When the band of the wag of CH2 bonded to C and Ru (the lower in wavenumber of 2 such; one mode per cell) at the reacting site after the step Ru(dmbd)(CO)3 → Ru(dmbd)(CO)2* + CO (dmbd = 2,3-dimethylbutadiene) on β-Si3N4(0001) with 6.0 NH2 and 6.0 NH per nm² (1.5 nm² cell) is calculated with rev-vdW-DF2 (remark: such values missed their lab check in r2SCAN+rVV10; the product may have lower forms), the ω_harm is 874 cm⁻¹.

When the band of the C-H stretch of CH2 bonded to C and N (the 3rd highest in wavenumber of 3 such; 2 modes per cell) at the reacting site after the step O-H* + SiMe3(NC4H8) → O-SiMe2(NC4H8)* + CH4 on α-cristobalite SiO2(101) surface with 4.9 single silanol groups per nm² (1.6 nm² cell) is calculated with rev-vdW-DF2 (remark: such values missed their lab check in r2SCAN+rVV10; the product may have lower forms), the mean harmonic wavenumber weighted by IR intensity is 2877 cm⁻¹.

We ran PBEsol on the band of the Si-H stretch of SiH bonded to three Si (2 modes per cell) at the reacting site after the step Si-H* + CoCp2 → Si-C5H5* + CoH(C5H5) on H-saturated Si(100)-2×1 (two H per dimer, one on each Si) (1.2 nm² cell) (remark: the product may have lower forms) and found that its mean harmonic wavenumber weighted by IR intensity is 2112 cm⁻¹.

When the band of the skeletal bend at S bonded to C and three O (the lower in wavenumber of 2 such; 2 modes per cell) at the reacting site after the step OH* + MeSO3H → O3SMe* + H2O on hydroxylated (-111) face of monoclinic-phase HfO2 with singly coordinated OH at 2.3 nm⁻² and bridging OH at 2.3 nm⁻² (1.3 nm² cell) is calculated with PBEsol (remark: such values missed their lab check in r2SCAN+rVV10; the product may have lower forms), the mean harmonic wavenumber weighted by IR intensity is 370 cm⁻¹.

When the band of the antisymmetric deformation of CH3 bonded to Sn (6 modes per cell) at the reacting site before the step O-SnMe3* + H2O → O-SnMe2(OH)* + CH4 (earlier: SnMe4 binds at O-H and loses Me as CH4) on amorphous InGaZnO4 with 6.9 OH per nm² (1.2 nm² cell) is calculated with rev-vdW-DF2 (remark: such values missed their lab check in r2SCAN+rVV10; one small patch, and a learned potential made the glass), the mean harmonic wavenumber weighted by IR intensity is 1399 cm⁻¹.

When a vacancy of N next to interstitial H in wurtzite AlN (P63mc) (charge -2, Cs symmetry, local vibrational mode: the 3rd highest of 3) is calculated with HSE06 at r2SCAN's lattice, the harmonic vibrational wavenumber is 1172 cm⁻¹.

When the band of the antisymmetric deformation of CH3 bonded to Si (6 modes per cell) at the reacting site after the step S-H* + SiMe3(NMe2) → S-SiMe3* + HNMe2 on SH/H-terminated Ge(100)-(2×1) (one of each per dimer, all SH on the same side of the dimer row) (1.3 nm² cell) is calculated with PBEsol (remark: the product may have lower forms), the mean harmonic wavenumber weighted by IR intensity is 1371 cm⁻¹.

We ran rev-vdW-DF2 on the band of the symmetric C-H stretch of CH2 bonded to C and three Mo (one mode per cell) at the reacting site before the step Et* + H* → C2H6 (earlier: C2H6 dissociates at a bond to H) on pristine Mo(110) slab (1.1 nm² cell) (remark: such values missed their lab check in r2SCAN+rVV10) and found that its ω_harm is 2585 cm⁻¹.

When the band of the symmetric Mo-F stretch of F bonded to Mo (one mode per cell) at the reacting site after the step O-MoF5* + H2O → O-MoF4(OH)* + HF (earlier: MoF6 binds at O-H and loses F as HF) on hydroxylated α-Al2O3(0001) surface with 15.3 bridging OH groups per nm² (1.4 nm² cell) is calculated with PBEsol (remark: such values missed their lab check in r2SCAN+rVV10; the product may have lower forms; less sure, as it couples to atoms that were held), the ω_harm is 628 cm⁻¹.

We ran rev-vdW-DF2 on the band of the rock of CH3 bonded to Ru and Si (mixed with the rock of CH3 bonded to Si; the highest in wavenumber of 3 such; one mode per cell) at the reacting site after the step SiHMe3 → SiMe3* + H* on pristine Ru(0001) slab (1.0 nm² cell) (remark: such values missed their lab check in r2SCAN+rVV10; the product may have lower forms) and found that its ω_harm is 803 cm⁻¹.